Relaxed structures from a DFT study of the reaction H* + Br* → HBr(g) (recombinative desorption) at neighbouring atoms of two dimers in one row (Ge-H and Sn-Br) on otherwise clean Ge(001)-2×1

They can include metastable forms and reference structures, such as a clean host or a free molecule. Learned potentials proposed many of the starting structures, and made any amorphous part.

A slab (BrGe111H33Sn), relaxed in r2SCAN+rVV10 with the first 64 atoms held:
146
Lattice="16.001 0 0 0 16.001 0 0 0 25" pbc="T T F"
H 2 0.829 6
H 6 0.829 6
H 10.001 0.829 6
H 14.001 0.829 6
H 2 3.171 6
H 6 3.171 6
H 10.001 3.171 6
H 14.001 3.171 6
H 2 4.829 6
H 6 4.829 6
H 10.001 4.829 6
H 14.001 4.829 6
H 2 7.171 6
H 6 7.171 6
H 10.001 7.171 6
H 14.001 7.171 6
H 2 8.83 6
H 6 8.83 6
H 10.001 8.83 6
H 14.001 8.83 6
H 2 11.172 6
H 6 11.172 6
H 10.001 11.172 6
H 14.001 11.172 6
H 2 12.83 6
H 6 12.83 6
H 10.001 12.83 6
H 14.001 12.83 6
H 2 15.172 6
H 6 15.172 6
H 10.001 15.172 6
H 14.001 15.172 6
Ge 2 2 7
Ge 6 2 7
Ge 10.001 2 7
Ge 14.001 2 7
Ge 2 6 7
Ge 6 6 7
Ge 10.001 6 7
Ge 14.001 6 7
Ge 2 10.001 7
Ge 6 10.001 7
Ge 10.001 10.001 7
Ge 14.001 10.001 7
Ge 2 14.001 7
Ge 6 14.001 7
Ge 10.001 14.001 7
Ge 14.001 14.001 7
Ge 0 2 8.414
Ge 4 2 8.414
Ge 8.001 2 8.414
Ge 12.001 2 8.414
Ge 0 6 8.414
Ge 4 6 8.414
Ge 8.001 6 8.414
Ge 12.001 6 8.414
Ge 0 10.001 8.414
Ge 4 10.001 8.414
Ge 8.001 10.001 8.414
Ge 12.001 10.001 8.414
Ge 0 14.001 8.414
Ge 4 14.001 8.414
Ge 8.001 14.001 8.414
Ge 12.001 14.001 8.414
Ge 4.055 0.004 9.818
Ge 7.994 0.003 9.83
Ge 12.056 0.001 9.83
Ge 15.979 0.001 9.83
Ge 4.016 3.999 9.822
Ge 7.938 4.001 9.822
Ge 12.02 3.996 9.817
Ge 15.949 3.998 9.815
Ge 4.053 7.999 9.819
Ge 7.971 8.002 9.819
Ge 12.046 8.002 9.824
Ge 15.983 8.003 9.823
Ge 4.019 12.002 9.827
Ge 7.966 11.991 9.838
Ge 12.029 11.997 9.829
Ge 15.946 12.004 9.819
Ge 1.972 3.999 11.143
Ge 9.979 3.975 11.134
Ge 2.025 8.003 11.146
Ge 10.009 8.001 11.143
Ge 1.972 12.005 11.146
Ge 2.029 15.999 11.144
Ge 10.006 11.986 11.179
Ge 10.032 15.97 11.168
Ge 6.022 0.014 11.313
Ge 5.969 4.005 11.328
Ge 13.983 3.985 11.309
Ge 6.014 7.997 11.324
Ge 14.016 8.019 11.318
Ge 5.983 12.006 11.325
Ge 13.99 12.029 11.328
Ge 14.021 15.99 11.339
Ge 1.999 2 12.532
Ge 1.997 6 12.529
Ge 9.928 5.986 12.49
Ge 1.996 10.003 12.535
Ge 1.998 14.003 12.54
Ge 9.994 1.989 12.55
Ge 9.962 9.961 12.579
Ge 10.052 13.981 12.562
Ge 14.043 5.998 12.738
Ge 5.993 2.005 12.789
Ge 14.008 2.002 12.787
Ge 5.991 5.998 12.792
Ge 5.965 10.005 12.774
Ge 14.01 10.017 12.775
Ge 5.979 14.021 12.766
Ge 13.956 14.012 12.828
Ge 11.935 6.004 14.027
Ge 3.909 1.875 14.13
Ge 11.926 1.863 14.139
Ge 0.089 2.128 14.128
Ge 8.068 2.174 14.146
Ge 0.091 5.872 14.13
Ge 8.088 5.876 14.105
Ge 3.905 6.137 14.126
Ge 3.899 9.88 14.132
Ge 8.036 10.006 14.103
Ge 0.083 10.148 14.127
Ge 11.954 10.264 14.14
Ge 0.072 13.875 14.121
Ge 8.072 14.048 14.07
Ge 3.912 14.141 14.135
Ge 11.877 13.999 14.189
Ge 9.046 0.094 14.912
Ge 3.01 4.006 14.914
Ge 10.929 3.957 14.922
Ge 0.975 8.013 14.909
Ge 11.112 8.116 14.901
Ge 3.014 12.014 14.925
Ge 0.986 15.995 14.914
Ge 8.636 7.954 15.26
Sn 8.956 12.034 15.531
Ge 3.378 0.008 15.75
Ge 0.618 3.999 15.745
Ge 8.554 4.043 15.749
Ge 3.365 8.007 15.743
Ge 0.615 12.015 15.746
Ge 11.414 15.973 15.718
Ge 11.684 12.093 15.839
H 8.374 7.957 16.775
Br 7.615 12.022 17.682

A slab (BrGe111H35Sn), relaxed in r2SCAN+rVV10 with the first 64 atoms held:
148
Lattice="16.001 0 0 0 16.001 0 0 0 25" pbc="T T F"
H 2 0.829 6
H 6 0.829 6
H 10.001 0.829 6
H 14.001 0.829 6
H 2 3.171 6
H 6 3.171 6
H 10.001 3.171 6
H 14.001 3.171 6
H 2 4.829 6
H 6 4.829 6
H 10.001 4.829 6
H 14.001 4.829 6
H 2 7.171 6
H 6 7.171 6
H 10.001 7.171 6
H 14.001 7.171 6
H 2 8.83 6
H 6 8.83 6
H 10.001 8.83 6
H 14.001 8.83 6
H 2 11.172 6
H 6 11.172 6
H 10.001 11.172 6
H 14.001 11.172 6
H 2 12.83 6
H 6 12.83 6
H 10.001 12.83 6
H 14.001 12.83 6
H 2 15.172 6
H 6 15.172 6
H 10.001 15.172 6
H 14.001 15.172 6
Ge 2 2 7
Ge 6 2 7
Ge 10.001 2 7
Ge 14.001 2 7
Ge 2 6 7
Ge 6 6 7
Ge 10.001 6 7
Ge 14.001 6 7
Ge 2 10.001 7
Ge 6 10.001 7
Ge 10.001 10.001 7
Ge 14.001 10.001 7
Ge 2 14.001 7
Ge 6 14.001 7
Ge 10.001 14.001 7
Ge 14.001 14.001 7
Ge 0 2 8.414
Ge 4 2 8.414
Ge 8.001 2 8.414
Ge 12.001 2 8.414
Ge 0 6 8.414
Ge 4 6 8.414
Ge 8.001 6 8.414
Ge 12.001 6 8.414
Ge 0 10.001 8.414
Ge 4 10.001 8.414
Ge 8.001 10.001 8.414
Ge 12.001 10.001 8.414
Ge 0 14.001 8.414
Ge 4 14.001 8.414
Ge 8.001 14.001 8.414
Ge 12.001 14.001 8.414
Ge 4.015 0.002 9.823
Ge 7.947 0 9.828
Ge 12.015 0.002 9.822
Ge 15.945 0.002 9.819
Ge 4.058 3.999 9.82
Ge 7.987 3.997 9.821
Ge 12.062 3.999 9.823
Ge 15.983 4.001 9.827
Ge 4.011 7.998 9.821
Ge 7.957 8.002 9.825
Ge 12.021 7.999 9.819
Ge 15.943 7.998 9.821
Ge 4.062 12.002 9.827
Ge 7.981 12.003 9.823
Ge 12.042 12.001 9.831
Ge 15.983 12.001 9.827
Ge 1.971 0.001 11.145
Ge 2.03 4.003 11.143
Ge 10.029 4.002 11.142
Ge 1.969 8.002 11.147
Ge 2.029 12.004 11.146
Ge 9.99 8.011 11.151
Ge 10.008 11.999 11.162
Ge 9.981 15.992 11.156
Ge 5.971 0.003 11.325
Ge 13.978 0.011 11.315
Ge 6.026 3.993 11.318
Ge 14.025 4.007 11.335
Ge 5.976 7.995 11.309
Ge 13.979 7.989 11.322
Ge 6.03 12.007 11.337
Ge 14.016 11.995 11.327
Ge 2.002 2.003 12.531
Ge 10.005 2.001 12.537
Ge 2.001 6.001 12.537
Ge 10.043 5.996 12.51
Ge 2 10.004 12.535
Ge 10 10.004 12.535
Ge 2.001 14.004 12.538
Ge 9.963 14.003 12.547
Ge 5.998 2.003 12.791
Ge 14.006 2.001 12.79
Ge 5.986 5.995 12.767
Ge 13.986 6 12.803
Ge 5.978 9.981 12.772
Ge 14.009 9.988 12.778
Ge 5.998 14.018 12.796
Ge 14.021 14.013 12.764
Ge 0.091 1.87 14.127
Ge 8.086 1.878 14.132
Ge 3.911 2.127 14.128
Ge 11.923 2.145 14.135
Ge 3.915 5.867 14.134
Ge 11.883 5.904 14.119
Ge 8.1 6 14.055
Ge 0.083 6.129 14.126
Ge 0.086 9.866 14.129
Ge 8.079 9.897 14.057
Ge 11.904 9.987 14.076
Ge 3.91 10.128 14.132
Ge 3.915 13.869 14.133
Ge 11.927 13.986 14.08
Ge 0.087 14.13 14.131
Ge 8.082 14.214 14.12
Ge 0.987 4.002 14.914
Ge 9.053 3.952 14.93
Ge 3.013 7.997 14.917
Ge 0.986 11.997 14.914
Ge 3.012 15.997 14.917
Ge 10.965 0.058 14.95
Ge 8.794 7.952 15.339
Ge 11.289 7.964 15.319
Sn 8.707 12.031 15.43
Ge 11.381 11.988 15.388
Ge 0.621 0.001 15.745
Ge 3.379 3.995 15.746
Ge 11.433 4.026 15.743
Ge 0.622 7.995 15.743
Ge 8.573 0.039 15.766
Ge 3.38 12 15.752
H 8.22 7.944 16.763
H 11.784 7.997 16.775
H 12.045 12.013 16.772
Br 7.843 11.936 17.792

A slab (BrGe111H33Sn), relaxed in r2SCAN+rVV10 with the first 64 atoms held:
146
Lattice="16.001 0 0 0 16.001 0 0 0 25" pbc="T T F"
H 2 0.829 6
H 6 0.829 6
H 10.001 0.829 6
H 14.001 0.829 6
H 2 3.171 6
H 6 3.171 6
H 10.001 3.171 6
H 14.001 3.171 6
H 2 4.829 6
H 6 4.829 6
H 10.001 4.829 6
H 14.001 4.829 6
H 2 7.171 6
H 6 7.171 6
H 10.001 7.171 6
H 14.001 7.171 6
H 2 8.83 6
H 6 8.83 6
H 10.001 8.83 6
H 14.001 8.83 6
H 2 11.172 6
H 6 11.172 6
H 10.001 11.172 6
H 14.001 11.172 6
H 2 12.83 6
H 6 12.83 6
H 10.001 12.83 6
H 14.001 12.83 6
H 2 15.172 6
H 6 15.172 6
H 10.001 15.172 6
H 14.001 15.172 6
Ge 2 2 7
Ge 6 2 7
Ge 10.001 2 7
Ge 14.001 2 7
Ge 2 6 7
Ge 6 6 7
Ge 10.001 6 7
Ge 14.001 6 7
Ge 2 10.001 7
Ge 6 10.001 7
Ge 10.001 10.001 7
Ge 14.001 10.001 7
Ge 2 14.001 7
Ge 6 14.001 7
Ge 10.001 14.001 7
Ge 14.001 14.001 7
Ge 0 2 8.414
Ge 4 2 8.414
Ge 8.001 2 8.414
Ge 12.001 2 8.414
Ge 0 6 8.414
Ge 4 6 8.414
Ge 8.001 6 8.414
Ge 12.001 6 8.414
Ge 0 10.001 8.414
Ge 4 10.001 8.414
Ge 8.001 10.001 8.414
Ge 12.001 10.001 8.414
Ge 0 14.001 8.414
Ge 4 14.001 8.414
Ge 8.001 14.001 8.414
Ge 12.001 14.001 8.414
Ge 4.013 -0.001 9.826
Ge 7.945 -0.001 9.832
Ge 12.014 0.004 9.824
Ge 15.939 0 9.823
Ge 4.054 3.998 9.816
Ge 7.982 4.002 9.822
Ge 12.065 4 9.82
Ge 15.988 3.999 9.821
Ge 4.009 7.999 9.821
Ge 7.946 8.003 9.823
Ge 12.024 7.999 9.818
Ge 15.943 8.001 9.82
Ge 4.065 12.003 9.824
Ge 7.991 11.999 9.834
Ge 12.054 12 9.833
Ge 15.989 12.002 9.824
Ge 2.028 3.998 11.143
Ge 10.032 3.995 11.136
Ge 1.968 8.003 11.147
Ge 9.987 8.02 11.138
Ge 2.034 12.004 11.145
Ge 1.967 15.997 11.146
Ge 10.031 12.014 11.178
Ge 9.98 15.992 11.159
Ge 13.971 -0.001 11.324
Ge 6.016 3.986 11.314
Ge 14.033 3.991 11.323
Ge 5.97 8.002 11.317
Ge 13.977 8.003 11.322
Ge 6.028 12.012 11.334
Ge 14.03 12.011 11.325
Ge 5.97 15.993 11.33
Ge 1.996 1.999 12.531
Ge 10.004 2.009 12.536
Ge 1.996 5.999 12.531
Ge 9.998 6.01 12.501
Ge 1.996 10.004 12.536
Ge 1.997 14 12.543
Ge 9.97 9.989 12.553
Ge 9.965 14.016 12.573
Ge 5.987 1.997 12.787
Ge 13.998 1.995 12.789
Ge 5.956 5.989 12.755
Ge 14.015 5.994 12.77
Ge 5.966 9.998 12.775
Ge 14.003 10.005 12.776
Ge 6.005 14.007 12.811
Ge 13.981 14.009 12.791
Ge 8.073 1.846 14.122
Ge 0.083 1.865 14.126
Ge 3.903 2.124 14.128
Ge 11.911 2.106 14.129
Ge 11.922 5.843 14.088
Ge 3.898 5.868 14.134
Ge 8.054 5.972 14.051
Ge 0.085 6.126 14.126
Ge 0.08 9.878 14.122
Ge 8.051 9.98 14.083
Ge 3.902 10.138 14.139
Ge 11.928 10.193 14.121
Ge 3.913 13.866 14.138
Ge 11.908 13.86 14.149
Ge 0.071 14.129 14.126
Ge 8.087 14.155 14.138
Ge 9.015 3.924 14.925
Ge 0.981 3.994 14.914
Ge 3.006 8.005 14.914
Ge 11.201 8.014 14.902
Ge 0.98 12.006 14.915
Ge 3.007 15.993 14.917
Ge 10.984 15.984 14.919
Ge 8.729 7.966 15.272
Sn 8.891 12.038 15.491
Ge 8.599 0.013 15.745
Ge 3.372 3.993 15.747
Ge 11.407 3.995 15.74
Ge 0.612 8.003 15.736
Ge 0.615 15.997 15.742
Ge 3.374 12.004 15.763
Ge 11.622 12.009 15.844
H 8.387 7.936 16.768
Br 7.642 11.937 17.694
